Simulation summary

Calculations on gaseous CH3CHCO with PBE0-D3(BJ) yield a shortest C-H distance of 1.080 Å, a longest C-H distance of 1.09 Å, a shortest C-C distance of 1.310 Å, a longest C-C distance of 1.50 Å and a C-O distance of 1.16 Å.

Calculations on gaseous Me2SO2⁻ (doublet, in loosely held pieces, anion of: dimethyl sulfone) with ωB97X-D3(BJ) (remark: the ion is at best metastable) yield a shortest C-H distance of 1.083 Å, a shortest S-C distance of 1.834 Å and a shortest S-O distance of 1.497 Å.

With PBE0-D3(BJ), we obtain for gaseous SiH3CH2CHCH2 a shortest C-H distance of 1.080 Å, a longest C-H distance of 1.09 Å, a shortest C-C distance of 1.330 Å, a longest C-C distance of 1.49 Å, a Si-C distance of 1.89 Å and a Si-H distance of 1.49 Å.

Calculations on gaseous iPr-fmd⁺ (singlet, rearranged, cation of: the neutral radical of the N,N'-diisopropylformamidinato ligand) with ωB97X-D3(BJ) yield a shortest C-H distance of 1.092 Å, a shortest C-C distance of 1.477 Å and a shortest C-N distance of 1.241 Å.

Calculations on gaseous CH3C(CH2)NC(CH3)NCCH2 with PBE0-D3(BJ) yield a shortest C-H distance of 1.080 Å, a longest C-H distance of 1.09 Å, a shortest C-C distance of 1.300 Å, a longest C-C distance of 1.49 Å, a shortest C-N distance of 1.210 Å and a longest C-N distance of 1.41 Å.

With ωB97X-D3(BJ), we obtain for gaseous guan⁺ (singlet, rearranged, cation of: the neutral radical of the N,N'-diisopropyl-2-dimethylamidoguanidinato ligand) a shortest C-H distance of 1.095 Å, a shortest C-C distance of 1.479 Å and a shortest C-N distance of 1.250 Å.

With PBE0-D3(BJ), we obtain for gaseous CH2CCHCCH a shortest C-H distance of 1.060 Å, a longest C-H distance of 1.09 Å, a shortest C-C distance of 1.200 Å and a longest C-C distance of 1.42 Å.

With ωB97X-D3(BJ), we obtain for gaseous CH2FCl⁻ (doublet, in loosely held pieces, anion of: chlorofluoromethane) a shortest C-H distance of 1.085 Å, a C-F distance of 1.359 Å and a C-Cl distance of 3.504 Å.

Calculations on gaseous NEt2⁺ (singlet, rearranged, cation of: diethylaminyl radical) with ωB97X-D3(BJ) yield a shortest C-H distance of 1.098 Å, a shortest C-C distance of 1.478 Å and a shortest C-N distance of 1.279 Å.

Calculations on gaseous cyclo[CH(CH(CH3)2)CH2CH2CH(CH3)CH2CH2] with PBE0-D3(BJ) yield a shortest C-H distance of 1.090 Å, a longest C-H distance of 1.10 Å, a shortest C-C distance of 1.520 Å and a longest C-C distance of 1.54 Å.

With PBE0-D3(BJ), we obtain for gaseous CH2CHCHCHCCH a shortest C-H distance of 1.060 Å, a longest C-H distance of 1.09 Å, a shortest C-C distance of 1.200 Å and a longest C-C distance of 1.44 Å.

Calculations on gaseous cod (cod: 1,5-cyclooctadiene) with PBE0-D3(BJ) yield a shortest C-H distance of 1.090 Å, a longest C-H distance of 1.10 Å, a shortest C-C distance of 1.330 Å and a longest C-C distance of 1.53 Å.

Calculations on gaseous CH3Br⁻ (doublet, in loosely held pieces, anion of: bromomethane) with ωB97X-D3(BJ) yield a shortest C-H distance of 1.083 Å and a C-Br distance of 3.893 Å.

Calculations on gaseous tfac⁺ (singlet, rearranged, cation of: the neutral radical of the trifluoroacetylacetonato ligand) with ωB97X-D3(BJ) yield a shortest C-H distance of 1.097 Å, a shortest C-C distance of 1.443 Å, a shortest C-O distance of 1.192 Å and a shortest C-F distance of 1.313 Å.

With PBE0-D3(BJ), we obtain for gaseous CH2CHCHO a shortest C-H distance of 1.080 Å, a longest C-H distance of 1.11 Å, a shortest C-C distance of 1.330 Å, a longest C-C distance of 1.47 Å and a C-O distance of 1.20 Å.

With ωB97X-D3(BJ), we obtain for gaseous CH2ClI⁻ (doublet, in loosely held pieces, anion of: chloroiodomethane) a shortest C-H distance of 1.079 Å, a C-Cl distance of 1.706 Å and a C-I distance of 3.899 Å.

With PBE0-D3(BJ), we obtain for gaseous CH3OH a shortest C-H distance of 1.090 Å, a longest C-H distance of 1.10 Å, a C-O distance of 1.41 Å and a O-H distance of 0.96 Å.

Calculations on gaseous CH3N(CH3)CH2CHCH2 with PBE0-D3(BJ) yield a shortest C-H distance of 1.080 Å, a longest C-H distance of 1.11 Å, a shortest C-C distance of 1.320 Å, a longest C-C distance of 1.49 Å, a shortest C-N distance of 1.440 Å and a longest C-N distance of 1.45 Å.

With PBE0-D3(BJ), we obtain for gaseous CpH a shortest C-H distance of 1.080 Å, a longest C-H distance of 1.10 Å, a shortest C-C distance of 1.340 Å and a longest C-C distance of 1.49 Å.

Calculations on gaseous cyclo[C(CH3)CH2CH2CH2CH2CH] with PBE0-D3(BJ) yield a shortest C-H distance of 1.090 Å, a longest C-H distance of 1.10 Å, a shortest C-C distance of 1.330 Å and a longest C-C distance of 1.52 Å.

Calculations on gaseous cyclo[C(CH2CH3)CH2CH2CH2CH2CH] with PBE0-D3(BJ) yield a shortest C-H distance of 1.080 Å, a longest C-H distance of 1.10 Å, a shortest C-C distance of 1.330 Å and a longest C-C distance of 1.52 Å.

Calculations on gaseous thd⁺ (singlet, rearranged, cation of: the neutral radical of the 2,2,6,6-tetramethyl-3,5-heptanedionato ligand) with ωB97X-D3(BJ) yield a shortest C-H distance of 1.089 Å, a shortest C-C distance of 1.355 Å and a shortest C-O distance of 1.137 Å.

Calculations on gaseous PhOMe⁻ (doublet, in loosely held pieces, anion of: anisole) with ωB97X-D3(BJ) (remark: the ion is at best metastable) yield a shortest C-H distance of 1.095 Å, a shortest C-O distance of 1.273 Å and a shortest C-C distance of 1.390 Å.

Calculations on gaseous CH2FI⁻ (doublet, in loosely held pieces, anion of: fluoroiodomethane) with ωB97X-D3(BJ) yield a shortest C-H distance of 1.082 Å, a C-F distance of 1.359 Å and a C-I distance of 3.726 Å.